## ZnK₂GeO₄ (space group Pca2₁, no. 29)
DFT-r2SCAN results
m_e* (DOS): 0.40 m_e
N_C (300 K): 6.5e+18 cm⁻³
spacing of the two lowest CBs: 0.62 eV
hole mass: 35 m_e
valence-band density-of-states effective mass: 15 m_e
N_v at room temperature: 1.4e+21 cm⁻³

## Sm9Ga4 (space group I4/m)
DFT-r2SCAN results
bulk modulus K: 51 GPa

## BiLa₅Sb₄ (space group Immm, no. 71)
DFT-HSE06 results
calculated E_g: 0.0 eV

## AmCePo₆ (space group Amm2, no. 38)
r2SCAN+rVV10 results
per-atom electron population of the occupied Am(5f) states: 6.7
normalized first moment of the occupied Am 5f projected density of states about E_F: -0.54 eV
per-atom electron population of the occupied Po(6p) states: 4.1
normalized first moment of the occupied Po 6p projected density of states about E_F: -2.43 eV